First-principles data

Crystal; Space group; Case; Theory; Remark; Result
AuAl; P4/nmm; -; LDA (VWN); -; "density of electronic states g(E) within roughly 0.2 eV on either side of the Fermi level 0.280 states/eV per atom; avg. Fermi velocity v_F 8.145 10⁵ m/s"
hexagonal MgIn2 (10-10); P-62m, No. 189; t_film = 4.8 Å; SG4; doubtful; density of electronic states g(E) within roughly 0.2 eV on either side of the Fermi level 0.560 states/eV per atom
cubic NbCo2Cu; Fm-3m, No. 225; -; PBEsol; -; "density of electronic states g(E) within roughly 0.2 eV on either side of the Fermi level 0.379 states/eV per atom; avg. Fermi velocity v_F 3.481 10⁵ m/s; G_Hill 57.56 GPa; Young's modulus (Voigt–Reuss–Hill average) 159.5 GPa; elastic stiffness c11 250.8 GPa; elastic stiffness c12 223.6 GPa"
cubic MgPtPdAl (110); F-43m, No. 216; t_film = 8.7 Å; HISS; -; density of electronic states g(E) within roughly 0.2 eV on either side of the Fermi level 0.297 states/eV per atom
tetragonal Zr4Al (001); I4/m, No. 87; t_film = 4.2 Å; PBEsol; -; density of electronic states g(E) within roughly 0.2 eV on either side of the Fermi level 1.256 states/eV per atom
Fe5CoNi4; P4/mmm; -; HSE12s; -; "density of electronic states g(E) within roughly 0.2 eV on either side of the Fermi level 0.437 states/eV per atom; spin polarization around the Fermi energy -51.14 %; maximum site-projected spin moment 3.506 Bohr magnetons"
Hf3Si; Pm-3m; (111) surface, 9.7 Å film; r2SCAN; -; density of electronic states g(E) within roughly 0.2 eV on either side of the Fermi level 0.949 states/eV per atom
hexagonal Au3Cu2Zn3 (10-10); P-62m, No. 189; t_film = 12.1 Å; r2SCAN; -; density of electronic states g(E) within roughly 0.2 eV on either side of the Fermi level 0.305 states/eV per atom
orthorhombic Au2In2Bi (100); Cmc2_1, No. 36; t_film = 8.6 Å; HISS; -; density of electronic states g(E) within roughly 0.2 eV on either side of the Fermi level 0.266 states/eV per atom
rhombohedral WCo (10-10); R-3m, No. 166; t_film = 6.2 Å; r2SCAN; -; "density of electronic states g(E) within roughly 0.2 eV on either side of the Fermi level 0.915 states/eV per atom; spin polarization around the Fermi energy -17.30 %; maximum site-projected spin moment 1.937 Bohr magnetons"
TiPd2Sn; -; (110)-oriented film, around 9 angstroms thick, outermost palladium swapped out for nickel; r2SCAN; -; density of electronic states g(E) within roughly 0.2 eV on either side of the Fermi level 0.811 states/eV per atom
orthorhombic PtSbSe (010); Pmn2_1, No. 31; t_film = 10.3 Å; PBEsol; -; density of electronic states g(E) within roughly 0.2 eV on either side of the Fermi level 0.709 states/eV per atom
tetragonal NaLi2CrO4 (100); I-42m, No. 121; t_film = 7.5 Å; r2SCAN; -; "density of electronic states g(E) within roughly 0.2 eV on either side of the Fermi level 0.311 states/eV per atom; spin polarization around the Fermi energy 100 %; maximum site-projected spin moment 1.191 Bohr magnetons"
rhombohedral Ta7Mo (11-20); R-3m, No. 166; t_film = 11.5 Å; SOGGA; -; density of electronic states g(E) within roughly 0.2 eV on either side of the Fermi level 1.174 states/eV per atom
InBi; P4/nmm; (101) surface, 10.4 Å film; PBEsol; doubtful; density of electronic states g(E) within roughly 0.2 eV on either side of the Fermi level 0.245 states/eV per atom
Ti2Rh3Cu; -; (10-10)-oriented film, approximately 7 Å thick, {211} in cubic notation; BEEF-vdW; -; density of electronic states g(E) within roughly 0.2 eV on either side of the Fermi level 0.825 states/eV per atom
monoclinic Rb2TcCl2I4 (110); C2/m, No. 12; t_film = 18.3 Å; HSE06; doubtful: the run may have ended in a false, metastable or unconverged electronic or spin state; density of electronic states g(E) within roughly 0.2 eV on either side of the Fermi level 0.461 states/eV per atom
La8AgCu2; C2/m; (110) surface, 5.0 Å film; N12; -; density of electronic states g(E) within roughly 0.2 eV on either side of the Fermi level 2.301 states/eV per atom
rhombohedral Ta4Nb3 (0001); R-3m, No. 166; t_film = 19.8 Å; v2-sregTM; -; density of electronic states g(E) within roughly 0.2 eV on either side of the Fermi level 1.293 states/eV per atom
PdAuAgIn; I-4m2; -; optPBE-vdW; -; "density of electronic states g(E) within roughly 0.2 eV on either side of the Fermi level 0.377 states/eV per atom; avg. Fermi velocity v_F 9.694 10⁵ m/s"
rhombohedral Sc2SbS; R-3m, No. 166; -; OFR2; -; "density of electronic states g(E) within roughly 0.2 eV on either side of the Fermi level 0.474 states/eV per atom; avg. Fermi velocity v_F 4.633 10⁵ m/s"
Au2AgZn4; R-3m; -; r2SCAN; -; density of electronic states g(E) within roughly 0.2 eV on either side of the Fermi level 0.265 states/eV per atom
Au2Cu2SnBi; I4mm; (100) surface, 4.2 Å film; HSE06; doubtful; density of electronic states g(E) within roughly 0.2 eV on either side of the Fermi level 0.179 states/eV per atom
tetragonal YPt2Cu2 (100); I4/mmm, No. 139; t_film = 3.7 Å; HSE12s; doubtful; density of electronic states g(E) within roughly 0.2 eV on either side of the Fermi level 0.443 states/eV per atom
tetragonal LaPt2SnP (110); P4/nmm, No. 129; t_film = 6.7 Å; HSE06; doubtful; density of electronic states g(E) within roughly 0.2 eV on either side of the Fermi level 0.328 states/eV per atom
tetragonal LaCoPdSb2; P4/nmm, No. 129; -; r2SCAN+rVV10; -; density of electronic states g(E) within roughly 0.2 eV on either side of the Fermi level 0.421 states/eV per atom
Ti4Ir2Co; R-3m; -; vdW-DF2; -; "density of electronic states g(E) within roughly 0.2 eV on either side of the Fermi level 0.917 states/eV per atom; spin polarization around the Fermi energy 27.66 %; maximum site-projected spin moment 0.661 Bohr magnetons"
monoclinic NbMo2Se4Te2; Cm, No. 8; 2D slab, number of layers: 2; vdW-DF; -; density of electronic states g(E) within roughly 0.2 eV on either side of the Fermi level 0.619 states/eV per atom
tetragonal TiNi2Ga (110); P4/mmm, No. 123; t_film = 6.4 Å; LDA; doubtful; density of electronic states g(E) within roughly 0.2 eV on either side of the Fermi level 0.894 states/eV per atom
hexagonal TiPd2In; P6_3/mmc, No. 194; -; r2SCAN; -; density of electronic states g(E) within roughly 0.2 eV on either side of the Fermi level 0.366 states/eV per atom
FeTi2Si2; P4/mbm; (100) surface, 12.0 Å film; PBEsol; -; "density of electronic states g(E) within roughly 0.2 eV on either side of the Fermi level 0.668 states/eV per atom; spin polarization around the Fermi energy -10.13 %; maximum site-projected spin moment 0.975 Bohr magnetons"
tetragonal CaPt2AlSi (100); P4/nmm, No. 129; t_film = 4.1 Å; N12; doubtful; density of electronic states g(E) within roughly 0.2 eV on either side of the Fermi level 0.419 states/eV per atom